We ran DFT (PBE) on L12 Pt₃Zn (space group Pm-3m) and found that its electronic DOS in a window of about ±0.2 eV centered on the Fermi energy is 0.975 states/eV per atom, its average v_F is 3.817 10⁵ m/s, its free-carrier plasma energy averaged over all directions is 6.267 eV and its (ρλ)_avg over directions is 6.850 10⁻¹⁶ Ω m².
When hexagonal SiIn (space group P6₃mc) is calculated with r2SCAN+D3(BJ), the electronic DOS in a window of about ±0.2 eV centered on the Fermi energy is 0.421 states/eV per atom and the average v_F is 8.588 10⁵ m/s.
When PdIn (space group Pm-3m) is calculated with DFT (PBE), the electronic DOS in a window of about ±0.2 eV centered on the Fermi energy is 0.341 states/eV per atom and the average v_F is 10.63 10⁵ m/s.
When rhombohedral CdSnSbBi (space group R3m) ((0001) plane strained biaxially by +0.75%) is calculated with DFT (PBEsol), the electronic DOS in a window of about ±0.2 eV centered on the Fermi energy is 0.181 states/eV per atom, the total energy per atom referenced to zero strain is 0.931 meV/atom and the average in-plane stress (tensile positive) is 0.615 GPa.
When NiAs-type chromium monotelluride ((0001) plane strained biaxially by +2%) is calculated with DFT (PBEsol) (remark: not the ground state), the electronic DOS in a window of about ±0.2 eV centered on the Fermi energy is 1.181 states/eV per atom, the average v_F is 3.112 10⁵ m/s and the highest spin magnetic moment among all atomic sites is 3.671 Bohr magnetons. As measured, unstrained CrTe (NiAs type, P63/mmc) has an ordered moment of 2.45 μB (for Cr).
When TaMoSi2 (space group R-3m) is calculated with DFT (PBE), the electronic DOS in a window of about ±0.2 eV centered on the Fermi energy is 0.911 states/eV per atom and the average v_F is 3.652 10⁵ m/s.
We ran PBE+D3(BJ) on trigonal GeSi₃C₃Sn (space group P3m1) (uniaxially strained by -0.8% along [11-20]) and found that its electronic DOS in a window of about ±0.2 eV centered on the Fermi energy is 0.125 states/eV per atom, its total energy per atom referenced to zero strain is 0.628 meV/atom and its σ (uniaxial, tension positive) is -1.550 GPa.
When hexagonal ordered Ru₂Ge₀.₅Si₀.₅ (space group P-6m2) (under an applied pressure of 6 GPa) is calculated with DFT (PBEsol), the electronic DOS in a window of about ±0.2 eV centered on the Fermi energy is 1.397 states/eV per atom.
We ran r2SCAN meta-GGA on a nanosheet of SnSSe (in the unit cell of MoSSe) and found that its electronic DOS in a window of about ±0.2 eV centered on the Fermi energy is 0.622 states/eV per atom.
We ran PBE+D3 on rocksalt lanthanum phosphide (space group Fm-3m) (remark: doubtful) and found that its electronic DOS in a window of about ±0.2 eV centered on the Fermi energy is 0.111 states/eV per atom.
We ran WC on Ag (space group Fm-3m) and found that its electronic DOS in a window of about ±0.2 eV centered on the Fermi energy is 0.264 states/eV per atom, its average v_F is 14.18 10⁵ m/s, its Voigt–Reuss–Hill shear modulus is 34.77 GPa, its E_VRH is 95.16 GPa, its C11 is 145.3 GPa and its C12 is 108.3 GPa. As measured, it has a shear modulus of 28.6 GPa, a Young's modulus of 75.8 GPa (fcc, average), a C11 of 124 GPa (single crystal, 300 K) and a C12 of 89.7 GPa (fcc, single crystal, 298 K).
When cubic Ba₂OsAlSe₆ (space group Fm-3m) is calculated with DFT (PBEsol), the electronic DOS in a window of about ±0.2 eV centered on the Fermi energy is 1.001 states/eV per atom, the Voigt–Reuss–Hill shear modulus is 22.49 GPa, the E_VRH is 60.73 GPa, the C11 is 107.1 GPa, the C12 is 47.69 GPa and the C44 is 18.65 GPa.
When TiMoTe2Se2 (space group P-6m2) is calculated with DFT (PBE), the electronic DOS in a window of about ±0.2 eV centered on the Fermi energy is 0.546 states/eV per atom.
We ran DFT (PBE) on monoclinic TaWMo₂P₄ (space group Cm) (+2% (100) biaxial strain, out-of-plane dimension fixed) and found that its electronic DOS in a window of about ±0.2 eV centered on the Fermi energy is 0.546 states/eV per atom, its total energy per atom referenced to zero strain is 18.43 meV/atom and its average in-plane stress (tensile positive) is 9.552 GPa.
When orthorhombic calcium digermanide (space group Cmmm) is calculated with DFT-LDA, the electronic DOS in a window of about ±0.2 eV centered on the Fermi energy is 0.384 states/eV per atom and the total energy with respect to the R-3m structure is 105.8 meV/atom.
We ran DFT (PBE) on rhombohedral HfTaC₂ (space group R-3m) and found that its electronic DOS in a window of about ±0.2 eV centered on the Fermi energy is 0.283 states/eV per atom, its average v_F is 7.390 10⁵ m/s, its free-carrier plasma energy averaged over all directions is 6.213 eV, its bare in-plane plasma frequency ω_p,ab is 6.104 eV, its bare c-axis plasma frequency ω_p,c is 6.427 eV and its (ρλ)_avg over directions is 10.21 10⁻¹⁶ Ω m².
When tetragonal TiCo₂Ni (space group P4/mmm) (+1.6% (100) biaxial strain, out-of-plane dimension fixed) is calculated with DFT-LDA, the electronic DOS in a window of about ±0.2 eV centered on the Fermi energy is 1.054 states/eV per atom, the average v_F is 2.227 10⁵ m/s, the spin polarisation in the vicinity of the Fermi level is -42.40 % and the highest spin magnetic moment among all atomic sites is 0.824 Bohr magnetons.
We ran DFT (PBE) on orthorhombic In₄PBi₃ (space group Amm2) (ε = +1% along [010], all other strain components zero) and found that its electronic DOS in a window of about ±0.2 eV centered on the Fermi energy is 0.442 states/eV per atom.
When L12 AuCu₃ (space group Pm-3m) is calculated with PW91, the electronic DOS in a window of about ±0.2 eV centered on the Fermi energy is 0.262 states/eV per atom.
We ran r2SCAN meta-GGA on orthorhombic Ag₂CuSn (space group Pmm2) (uniaxially strained by -0.5% along [001]) and found that its electronic DOS in a window of about ±0.2 eV centered on the Fermi energy is 0.255 states/eV per atom, its total energy per atom referenced to zero strain is 0.105 meV/atom and its σ (uniaxial, tension positive) is -0.352 GPa.
When rhombohedral ordered GaP₀.₅Sb₀.₅ (space group R3m) is calculated with DFT (PBE) (remark: doubtful), the electronic DOS in a window of about ±0.2 eV centered on the Fermi energy is 0.048 states/eV per atom.
We ran GFN1-xTB (tight binding) on trigonal ordered Si₂.₅Ge₀.₅C₂ (space group P3m1) (under an applied pressure of 8 GPa) and found that its electronic DOS in a window of about ±0.2 eV centered on the Fermi energy is 0.175 states/eV per atom.
We ran r2SCAN+rVV10 on marcasite-type nickel diarsenide ((001) plane strained biaxially by -0.8%) and found that its electronic DOS in a window of about ±0.2 eV centered on the Fermi energy is 0.347 states/eV per atom.
We ran DFT (PBE) on monoclinic Bi₃Ge (space group Cm) and found that its electronic DOS in a window of about ±0.2 eV centered on the Fermi energy is 0.550 states/eV per atom.